Calculated properties

AgAlSSe in Cc, (010) face, 12.5 Å thick layer
functional: PBE0@PBE
theoretical energy band gap: 3.41 eV

GaAlP2 in Pm
functional: MACE-MPA-0 (machine-learned potential)
V/N: 20.8 Å³ per atom

Ba2CaPbTi4O12 in I4mm
functional: r²SCAN
remark: doubtful: it includes the strain energy of another functional's geometry
formation energy: -3.20 eV atom⁻¹

WMoS3Se, sheet
functional: LDA
remark: doubtful
ionization potential (IP): 6.12 eV

B2NP in P3m1, (11-20) face, 4.3 Å thick layer
functional: GGA-PBEsol
CBM depth below vacuum: 5.31 eV

Sb4S3Te3, Br substituting for S (5-fold site) in a sheet, 1 in 6
functional: r²SCAN
remark: doubtful: it includes the strain energy of another functional's geometry
substitution energy: -0.06 eV

HfMoN2 in P-6m2
functional: r²SCAN
lattice parameter along the a axis: 3.619 Å
c: 4.432 Å
ρ: 9.994 g/cc
mean nearest-neighbour distance: 2.089 Å
minimum interatomic distance: 2.089 Å

zinc-blende carborundum, Ge_Si center, substituted fraction x = 1/16
functional: PBE+D2
substitution energy: 1.34 eV

hexagonal moly disilicide, (0001) face, 6.6 Å thick layer
functional: PET-OMAD-S (machine-learned potential)
γ_surf: 2.02 J/m²

ScHfSi in P6_3/mmc, (10-10) face, 8.1 Å thick layer
functional: PET-OMat-S (machine-learned potential)
γ_surf: 1.50 J/m²

WSeTe in P63mc, neutral Cu interstitial, 24-atom cell, from the pure elements
functional: r²SCAN
remark: doubtful: it includes the strain energy of another functional's geometry
ΔEf: 1.82 eV

NaLaTe2 in R-3m, (10-10) surface, 4.0 Å film
functional: r²SCAN
γ_surf: 0.54 J/m²

gallium monoarsenide (GaAs), (110) face, 12.2 Å thick layer
functional: GGA-PBEsol
ionization potential (IP): 4.88 eV
experiment: ionisation energy = 5.5 eV (zinc blende, single crystal, (110) face, cleaved in UHV)

Zn4Te3Se in P-43m
functional: GGA-PBEsol
formation energy: -0.45 eV atom⁻¹

LaNO4 in I4_1/amd, (110) face, 10.0 Å thick layer
functional: GGA-PBE
mean nearest-neighbour distance: 1.570 Å
film thickness (nucleus to nucleus): 9.188 Å
minimum interatomic distance: 1.322 Å

Sc3MgC in Pm-3m
functional: GGA-PBEsol
V/N: 19.1 Å³ per atom

B3 titanium(IV) carbide, (110) face, 11.6 Å thick layer
functional: GGA-PBE
ionization potential (IP): 3.09 eV

Ga2AlAs3 in Imm2
functional: PBE0@PBE
theoretical direct band gap: 2.041 eV

GaAlAs2 in Cm, (010) face, 4.0 Å thick layer
functional: LDA
remark: doubtful: it includes the strain energy of another functional's geometry
γ_surf: 0.68 J/m²

AlIn2Ga3As6 in Cm
functional: HSE03
theoretical energy band gap: 0.79 eV

Si2GeSn in R3m, (11-20) face, 6.1 Å thick hydrogen-passivated film
functional: GGA-PBEsol
ionization potential (IP): 4.74 eV

Ge3SSeTe in P3m1, (11-20) face, 9.9 Å thick layer
functional: HSE
theoretical direct band gap: 0.938 eV

CdSn5O6 in Pmm2
functional: r²SCAN+D3(BJ)
V/N: 16.8 Å³ per atom

rutile magnesium difluoride in P4_2/mnm, (001) face, 7.7 Å thick layer
functional: PBE0@PBE
CBM depth below vacuum: 1.24 eV